Calculated properties

Within r2SCAN+rVV10, Hf$_{0.5}$Zr$_{0.5}$O$_{2}$, tetragonal, S.G. P42/nmc, 6.25% of cation sites occupied by Ti (polar-phase (001) in-plane lattice, ε$_{∥}$ = -3%, this phase in its lowest-energy epitaxial orientation, single quasirandom Hf$_{15}$Zr$_{15}$Ti$_{2}$O$_{64}$ supercell) is found to have a mean Bader charge of Ti of 2.33 e, a mean Bader charge of Hf of 2.73 e, a mean Bader charge of Zr of 2.69 e and a mean Bader charge of O of -1.34 e.